compound & case & theory & remark & result \\
\hline
a-InGaZnO$_{4}$ obtained at a quenching rate of 3 K ps⁻¹ & O atom (of a hydroxyl; neighbours Ga at 2.03 Å (which has 5 O), In at 2.26 Å (6 O), Zn at 2.38 Å (5 O); H at 0.968 Å; 0.97 Å from the defect) at interstitial H (charge +1; as a hydroxyl; nearest metals Ga at 2.5 Å, Zn at 2.7 Å, Zn at 2.7 Å, In at 2.8 Å and Zn at 2.8 Å) & HSE06 ΔSCF on r2SCAN geometries & a learned potential made the glass; without the cell's charged background, about 0.2 eV higher per unit of positive charge & O 1s BE shift vs. mean O BE of the defect-free film 1.51 eV \\
Hf$_{0.5}$Zr$_{0.5}$O$_{2}$ in the polar orthorhombic phase (space group Pca2_1, No. 29) with uncompensated V_O on 3.12% of O sites & single-domain (111) epitaxial film at -2% in-plane biaxial strain, single Hf$_{16}$Zr$_{16}$O$_{62}$ SQS, 1 ∥ long axis, 3 ∥ polarization defined relative to the fluorite phase & r2SCAN+rVV10 & not checked against measurements & piezoelectric coefficient e$_{33}$ -2.40 C/m2; piezoelectric coefficient e$_{31}$ -1.17 C/m2; piezoelectric coefficient e$_{32}$ -1.72 C/m2; piezoelectric coefficient e$_{15}$ -0.16 C/m2; piezoelectric coefficient e$_{24}$ 0.70 C/m2 \\
interstitial H near the interface of SiO2 on Si(111) & 2.0 Å into the amorphous SiO2 from interface 2, bonded to 1 O at charge +1, bonded to 1 H at charge -1 & r2SCAN meta-GGA & one site in one model; the defect moves or rebonds away from this site; the same calculation in HSE06 missed its lab check & disproportionation energy U_eff for 2 D^q → D^(q+1) + D^(q−1), q = 0 0.33 eV \\
one added water molecule (whole or as two hydroxyls) in amorphous In-Zn oxide (In:Zn = 1:1) & at a site beside a void where it rests at charge 0 as two hydroxyls, with O bonded to Zn at 1.91 Å, Zn at 2.03 Å, In at 2.34 Å, and O bonded to Zn at 1.97 Å, In at 2.23 Å, Zn at 2.29 Å, Fermi level at the conduction band minimum, against water vapour & DD-PBE0 & a learned potential made the glass; not checked against measurements, and a related check on crystals missed; without dispersion; one site in one model & defect formation energy, q = 0 -0.97 eV \\
bare W(110) surface & WCl5 adsorbed, 1.13 nm² surface unit cell & rev-vdW-DF2//r2SCAN+rVV10 & this method missed its lab check on desorption; a lower, reacted state exists & non-dissociative adsorption energy (negative if bound) -5.65 eV \\
O interstitial in 4:1:1 (In:Ga:Zn) amorphous In-Ga-Zn oxide & where, in charge state 0, a peroxide bond joins an O with 2.21 and 2.24 Å bonds to In and an O with 2.16, 2.19 and 2.36 Å bonds to In & HSE06 hybrid DFT & a learned potential made the glass; not checked against measurements, and a related check on crystals missed; one site in one model & ε(0/-2) − E$_{v}$ 1.56 eV \\
α-Al$_{2}$O$_{3}$(0001) (hydroxylated, bridging OH: 15.3 nm⁻²) & band of the Si-Cl stretch of Cl bonded to Si (mixed with the motion of the slab's own bonds; one mode per cell) at the reacting site after the step O-H* + SiH2Cl2 → O-SiH2Cl* + HCl, 1.4 nm² supercell & r2SCAN+rVV10 & not checked against measurements; the product may have lower forms; less sure, as it couples to atoms that were held & absolute IR intensity A per cell (E-field perpendicular to the surface) 21 km/mol \\
the reaction cyclo[CH2CH2CH2CH2CH2]* → cyclo[CH2CH2CH2CH2CH]* + H* on Si-terminated PtSi(011) (axes b < a < c) & - & rev-vdW-DF2 & - & C-H separation at the saddle point for the dissociating bond 1.49 Å; modulus of the imaginary harmonic frequency of the transition structure on a rigid slab 1136 1/cm; net atomic Bader charges summed over the adsorbate in the transition state -0.26 e; zero-point vibrational energy correction to the forward reaction barrier -0.15 eV \\